{"compound": "Ba2Ni3F12", "space_group": "R-3", "method": "r²SCAN+U", "remark": "the magnetic order is undecided", "net moment [μB per atom]": 0.24}
{"compound": "KBrF2", "space_group": "P4/mmm", "method": "r2SCAN", "net moment [μB per atom]": 0.00}
{"compound": "RbLu2AsS2", "space_group": "P-3m1", "method": "r2SCAN", "net moment [μB per atom]": 0.00}
{"compound": "LiLuIn", "space_group": "P-62m", "method": "r2SCAN", "net moment [μB per atom]": 0.00}